First-principles data

| compound | space group | system | functional | remark | result |
|---|---|---|---|---|---|
| Nb4GaC3 | P63/mmc | - | r2SCAN | - | phonon-limited resistivity at 300 K along the best direction in r2SCAN, with any correction for spin-orbit coupling 29.70 μΩ cm |
| Li2EuSiSe4 | I-42m | - | Boltzmann equation in r2SCAN | without scattering by spins | ratio of the best direction's lattice thermal conductivity to the worst's at 300 K by the Boltzmann equation in r2SCAN 1.18; lattice thermal conductivity in its worst direction at 300 K by the Boltzmann equation in r2SCAN 1.76 W/(m K); mean lattice thermal conductivity at 300 K by the Boltzmann equation in r2SCAN 1.97 W/(m K) |
| Mg2Si3O8 | C2/m | - | r2SCAN+rVV10 | - | density 3.72 g/cm³; energy above competing phases 108 meV/atom; cohesive energy 6.14 eV/atom |
| InAlTe3 | Cc | - | HSEsol | - | electronic permittivity 7.97; lowest optical vibration at Γ 38 cm⁻¹; highest vibration at Γ, with the longitudinal shift 370 cm⁻¹ |
| Ga2AlTe3 | C2/m | - | HSE06 | - | net moment 0.00 μB/atom |
| Ga2GeTe | I-42d | temperature: 300, carriers: electrons, doping: 19 | strained cells' stresses (r2SCAN+rVV10) | - | longitudinal modulus, as AMSET was given it 101 GPa |
| Ta3Cu2 | I4/mmm | - | the bands' velocities (r2SCAN, with PBEsol's spin-orbit correction) | - | plasma energy in r2SCAN, with any correction for spin-orbit coupling 4.35 eV |
| Sr2NI | R-3m | - | r2SCAN+rVV10 | - | calculated band gap 2.20 eV |